DFT-r2SCAN gives Ag3Sb (Pmm2) (remark: without LO-TO splitting) a highest optical phonon frequency at Γ of 146 cm^-1.

DFT-PBE gives MgCdZn2O4 (R3m, #160) (+0.75% biaxial strain in the (0001) plane) a volume of 13.5 A^3/atom.

DFT-PBE predicts that AlBP2 (P3m1, #156) has a theoretical density of 2.568 g/cm³, an average nearest-neighbor distance ⟨dNN⟩ of 2.093 Å, a lattice parameter along the a axis of 3.519 Å, a c of 6.016 Å and an average nearest-neighbor distance at the 4-coordinate Al site of 2.301 Å.

HSE06@PBE gives ordered Zn0.25Cd0.75S (Cm, #8) a theoretical E_gap of 2.29 eV.